Q: What does MS-B86bl give for NpSi (space group P2_1/m, no. 11) (+4.5% biaxial (100) strain at constant perpendicular cell length)?
A: The net magnetic moment μ is 0.0 μB/atom.

Q: What does DFT-HSE06 give for TaCo2Ni (space group I-4m2, no. 119) (+1.5% shear deformation between [100] and [001])?
A: The net magnetic moment μ is 0.6 μB/atom.

Task: estimate the DFT-r2SCAN result for BaTaRhO6 (space group P312, no. 149).
Answer: net magnetic moment μ 0.2 μB/atom

Q: What does DFT-PBEsol give for ScNi2TaO6 (space group R3, no. 146)?
A: The net magnetic moment μ is 0.0 μB/atom.

Q: What does DFT-PBEsol give for Zr2Fe8SiGe3 (space group Amm2, no. 38) (ferromagnetic)?
A: The net magnetic moment μ is 0.5 μB/atom.

Task: estimate the SOGGA result for GdLa2O4Cl (space group P4/mmm).
Answer: net magnetic moment μ 0.9 μB/atom

Q: What does DFT (LDA) give for BaCo6As2 (space group P4/mmm, no. 123)?
A: The net magnetic moment μ is 0.7 μB/atom.

Q: What does DFT-PBEsol give for RuCo4Ni3 (space group Pmmm, no. 47)?
A: The net magnetic moment μ is 0.9 μB/atom.